Calculated properties

compound; space group; functional; volume [Å³ per atom]
Li7Ba2Zn; I4/mmm; r2SCAN meta-GGA; 28.8